DFT results

1. 4H-SiC, magnesium-vacancy pair (MgSi–VC), 4H polytype, charge +1, spin 1/2, on the hexagonal site of Si and the quasi-cubic site of C, about C1 symmetry, nucleus: C with 4 Si at 1.88 to 1.89 Å, 2.91 Å from the atom with the most spin, the 3rd highest in isotropic coupling's size of 3 such: PBEsol on HSE06 geometries A_iso(¹³C) 6.83 MHz, ¹³C anisotropic hyperfine parameter b (A∥ = a + 2b) 5.65 MHz, ∫(ρ↑ − ρ↓) dV over the atom's Voronoi cell 0.053 electrons